DFT results

[r2SCAN+rVV10] tetragonal InBi (space group P4/nmm, No. 129), at T = 300 K: median free path (heat carriers) = 15 nm, median speed (heat carriers) = 1.1 km/s, median lifetime (heat carriers) = 13 ps
[r²SCAN] triclinic RuP2O7 (space group P-1, No. 2): mean on site force constant (Ru) = 584 N/m, mean on site force constant (P) = 938 N/m, mean on site force constant (O) = 367 N/m